* AgBr7K2 (space group I4/mmm, #139): MS1 volume 37 Å³ per atom
* LaO4W (space group C2/c, #15): r2SCAN meta-GGA lattice constant a 6.994 Å, lattice constant b 11.62 Å, lattice constant c 5.121 Å, density 7.850 g/cm³, mean distance to the nearest neighbour 1.993 Å, β of the conventional cell 128.2 °
* C4H4TlI3N2 (space group P-1, #2), uniaxial [010] strain of +1.5%: SevenNet-0+D3(BJ) (machine-learned potential) volume 19 Å³ per atom
* ordered Cd0.75Hg0.25Te (space group Fmm2, #42), uniaxial [110] strain of -0.75%: Stillinger-Weber (force field) volume 34 Å³ per atom